## Si dangling bond (backed by two N and one O) with added NH2 near the interface of Si4O5N2 on Si(001), 1.9 angstroms inside the Si₄O₅N₂ (amorphous) from interface 1
HISS results
remark: one site in one model; the site was built around H, so may be tight; a lower structure may be missing; not checked against measurements
passivation reaction energy (negative if exothermic) exchanging atoms with N2 molecules and H2 molecules (Fermi level at mid-gap of Si): -2.79 eV
energy of the passivation reaction consuming NH₃ and liberating 1/2 H₂, for a Fermi level in the middle of the Si gap (negative values exothermic): -1.56 eV

## an O vacancy with added NH near the interface of amorphous Al2O3 on amorphous InGaZnO4, 1.5 Å into the amorphous InGaZnO4 from interface 1
HISS results
remark: one site in one model; a nearby site is lower; a lower state of another sort isn't counted; a lower structure may be missing; not checked against measurements
passivation reaction energy (negative if exothermic) exchanging atoms with N₂ molecules and H₂ molecules, Fermi level at mid-gap of amorphous InGaZnO₄: -0.33 eV
passivation energy, NH₃ in and H₂ out, exothermic < 0, Fermi level at amorphous InGaZnO₄ mid-gap: 0.90 eV

## Si dangling bond (backed by three O) with added NH2 near the interface of SiO2 on Si(001), 3.1 angstroms inside the SiO₂ (amorphous) from interface 1
HSE06 results
remark: one site in one model; the site was built around H, so may be tight; a lower structure may be missing; not checked against measurements
passivation reaction energy (negative if exothermic) exchanging atoms with N2 molecules and H2 molecules (Fermi level at mid-gap of Si): -3.79 eV
energy of the passivation reaction consuming NH₃ and liberating 1/2 H₂, for a Fermi level in the middle of the Si gap (negative values exothermic): -2.68 eV

## near-interface O vacancy with added NH, for a-SiO₂ on a-InGaZnO₄, 1.2 angstroms inside the InGaZnO₄ (amorphous) from interface 2
HISS results
remark: one site in one model; includes a wider rearrangement of the stack; a lower structure may be missing; not checked against measurements
passivation reaction energy (negative if exothermic) exchanging atoms with N₂ molecules and H₂ molecules, Fermi level at mid-gap of amorphous InGaZnO₄: 0.51 eV
passivation energy, NH₃ in and H₂ out, exothermic < 0, Fermi level at amorphous InGaZnO₄ mid-gap: 1.73 eV

## near-interface O vacancy with added NH, for a-HfO₂ on a-In₂O₃, 6.5 angstroms inside the In₂O₃ (amorphous) from interface 1
HSE06 results
remark: one site in one model; a lower structure may be missing; the passivant doesn't stay bonded at the defect; not checked against measurements
passivation reaction energy (negative if exothermic) exchanging atoms with N₂ molecules and H₂ molecules, Fermi level at mid-gap of amorphous In₂O₃: 0.88 eV
passivation energy, NH₃ in and H₂ out, exothermic < 0, Fermi level at amorphous In₂O₃ mid-gap: 1.99 eV

## a Si dangling bond (backed by two Ge and one Si) with added NH2 near the interface of HfO2/SiO2 on Si0.75Ge0.25(001) strained to Si, 0.6 Å into the Si0.75Ge0.25 from interface 4, the lower (001) face of Si0.75Ge0.25 against SiO2
r²SCAN results
remark: one site in one model; the site was built around H, so may be tight; a lower structure may be missing; the passivant also bonds to other atoms; not checked against measurements
passivation reaction energy (negative if exothermic) exchanging atoms with N2 molecules and H2 molecules (Fermi level at mid-gap of Si0.75Ge0.25): -1.77 eV
passivation reaction energy (negative if exothermic) from NH3, releasing 1/2 H2 (Fermi level at mid-gap of Si0.75Ge0.25): -0.78 eV

## near-interface O vacancy with added NH, for a-HfO₂ on a-InGaZn₄O₇, 0.2 angstroms inside the HfO₂ (amorphous) from interface 1
HISS results
remark: one site in one model; the defect moves or rebonds away from this site; a lower structure may be missing; the passivant doesn't stay bonded at the defect; includes a wider rearrangement of the stack; not checked against measurements
passivation reaction energy (negative if exothermic) exchanging atoms with N₂ molecules and H₂ molecules, Fermi level at mid-gap of amorphous InGaZn₄O₇: 1.40 eV
passivation energy, NH₃ in and H₂ out, exothermic < 0, Fermi level at amorphous InGaZn₄O₇ mid-gap: 2.63 eV

## C dangling bond (backed by three Si) with added NH2 near the interface of SiO2 on the polar faces of 4H-SiC, 4H-SiC(0001̄) C-face/SiO₂, interface no. 2, 0.9 Å on the semiconductor side
HISS results
remark: one site in one model; the site was built around H, so may be tight; a lower structure may be missing; not checked against measurements
passivation reaction energy (negative if exothermic) exchanging atoms with N2 molecules and H2 molecules (Fermi level at mid-gap of 4H-SiC): -1.46 eV
passivation reaction energy (negative if exothermic) from NH3, releasing 1/2 H2 (Fermi level at mid-gap of 4H-SiC): -0.23 eV

## near-interface O vacancy with added NH, for a-Al₂O₃ on a-In₃GaZn₂O₈, 0.4 angstroms inside the Al₂O₃ (amorphous) from interface 1
HISS results
remark: one site in one model; a lower structure may be missing; not checked against measurements
passivation reaction energy (negative if exothermic) exchanging atoms with N₂ molecules and H₂ molecules, Fermi level at mid-gap of amorphous In₃GaZn₂O₈: 2.84 eV
passivation energy, NH₃ in and H₂ out, exothermic < 0, Fermi level at amorphous In₃GaZn₂O₈ mid-gap: 4.06 eV

## an O vacancy with added NH near the interface of amorphous Al2O3 on amorphous InGa3Zn2O8, 0.3 Å into the amorphous InGa3Zn2O8 from interface 1
HISS results
remark: one site in one model; includes a wider rearrangement of the stack; a lower structure may be missing; not checked against measurements
passivation reaction energy (negative if exothermic) exchanging atoms with N₂ molecules and H₂ molecules, Fermi level at mid-gap of amorphous InGa₃Zn₂O₈: 2.18 eV
passivation energy, NH₃ in and H₂ out, exothermic < 0, Fermi level at amorphous InGa₃Zn₂O₈ mid-gap: 3.41 eV